Simulation summary

Crystal  Symmetry  Method  Result
Sc2CoRh  P4/mmm  r2SCAN meta-GGA  resistivity times mean free path along worst axis 25.4 ×10⁻¹⁶ Ω m²
Ca2Pd4SnSb3  P-4m2  r2SCAN meta-GGA  interband ε2 (0.5 eV) 60; interband ε2 (0.75 eV) 32; interband ε2 (1 eV) 26; interband ε2 (1.25 eV) 22; interband ε2 (1.5 eV) 15; interband ε2 (2 eV) 7.3
Ni2CrSe6  C2/m  r2SCAN+rVV10  formation energy -0.42 eV/atom
Am1 Te1  Fm-3m  r2SCAN+rVV10  site moments (Am) 6.62 μB; site moments (Te) -0.09 μB
TiMoB4  Immm  r2SCAN meta-GGA  permittivity at 633 nm (ε1) -15; permittivity at 633 nm (ε2) 21
Eu1 Mn2 O3  P-3m1  r2SCAN+U  largest spin moment within a sphere 6.57 μB
Y8ZnIn3  P63mc  r2SCAN meta-GGA  formation energy -0.44 eV/atom
Ru2 Sn3 Ti3  P-62m  r2SCAN meta-GGA  electrons per atom (filled shells, Ti 3d) 2.9; band centre from the Fermi level (filled shells, Ti 3d) -2.18 eV; electrons per atom (filled shells, Ru 4d) 7.5; band centre from the Fermi level (filled shells, Ru 4d) -2.55 eV; electrons per atom (filled shells, Sn 5s) 1.4; band centre from the Fermi level (filled shells, Sn 5s) -8.19 eV
V2O2F3  P-1  r2SCAN+U  hole mass (at 21° from [1−10]) 2.3 m_e; hole mass (at 6° from [10−1]) 4.3 m_e; hole mass (at 18° from [111]) 11 m_e
Ba1 Be1 O4 Ti1  Cm  HSE06 hybrid DFT  calculated least direct gap 5.93 eV; calculated band gap with spin-orbit coupling 5.84 eV
Nb2 Ru3 Zr1  P4/mmm  r2SCAN meta-GGA  mean Bader basin volume (Zr) 13.0 Å³; mean Bader basin volume (Nb) 13.4 Å³; mean Bader basin volume (Ru) 19.4 Å³
LaInTe2  R3m  r2SCAN+rVV10 shifted to the HSE06 gap  refractive index at 589 nm (across c) 3.80; refractive index at 589 nm (along c) 4.42
Ge1 Mn4 V3  Pmmm  r2SCAN meta-GGA  calculated band gap 0.00 eV
Hf2Sb2S7  Imm2  HSE06 hybrid DFT  calculated band gap 1.74 eV
Cl5 K1 V1  Imm2  r2SCAN+U+rVV10  calculated band gap 1.29 eV
C1 N2 Ta6  P-31m  r2SCAN meta-GGA  reflectance (450 nm) 50 %; reflectance (550 nm) 53 %; reflectance (633 nm) 52 %; reflectance (650 nm) 52 %
Ba6 Cl6 F12 Mn2 Zn1  P-3  r2SCAN+U  quadrupole coupling size (Zn) 0.794 MHz; highest NQR line (Zn) 0.238 MHz; field gradient Vzz (Mn) -3.62 ×10²¹ V/m²; field gradient's asymmetry (Mn) 0.00; quadrupole coupling size (Mn) 28.9 MHz; highest NQR line (Mn) 8.66 MHz
B6 Fe2 Gd5  R-3m  r2SCAN meta-GGA  mean Bader basin volume (Gd) 23.6 Å³; mean Bader basin volume (Fe) 16.4 Å³; mean Bader basin volume (B) 8.8 Å³
K3NaP2O6F2  P-3m1  r2SCAN meta-GGA  electron density of states mass 0.53 m_e; effective density of conduction states at 300 K 9.7e+18 per cm³; distance to the next conduction band 2.73 eV; hole mass 3.0 m_e; hole density of states mass 4.7 m_e; effective density of valence states at 300 K 2.6e+20 per cm³
Al4 Ga3 La2 Mg1  P-4m2  r2SCAN meta-GGA  states at the Fermi level 0.58 per eV per atom
SmFeSb3  Pbcm  r2SCAN meta-GGA  nearest neighbours (Fe–Fe) 2.54 Å; nearest neighbours (Fe–Sb) 2.61 Å; nearest neighbours (Sb–Sb) 3.00 Å; nearest neighbours (Sm–Sb) 3.20 Å
CmMnPO  P4/nmm  HSE06 hybrid DFT  calculated band gap 1.52 eV
Au1 Mg1 Pd3  C2/c  r2SCAN meta-GGA  states at Fermi level with spin-orbit coupling 0.36 per eV per atom
Y2IrPtC  P4/mmm  r2SCAN meta-GGA  permittivity at 633 nm (ε1) -0.44; permittivity at 633 nm (ε2) 14